Cu5HgS4 (space group C2) by r2SCAN => V/N 17 Å^3/atom
Sr$_2$TiIrO$_6$ (space group C2/m) by r2SCAN => net magnetization 0.1 μB per atom
RbNaSiF$_6$ (space group F-43m) by PBEsol, Reuss's bound at 300 K => Reuss lower bound on the bulk modulus at T = 300 K from GGA-PBEsol 27 GPa
cesium bromate (space group R3m) by PBE => net magnetization 0.0 μB per atom
ThSnTe (space group P4/nmm) by r2SCAN => E$_f$ -1.1 eV/atom
Pb2LaF7 (space group P3m1) by HSE06 => V/N 16 Å^3/atom
K$_2$PtP$_2$ (space group Cmcm) by r2SCAN => V/N 26 Å^3/atom
cesium aluminate (space group Fd-3m) by r2SCAN => E$_f$ -2.8 eV/atom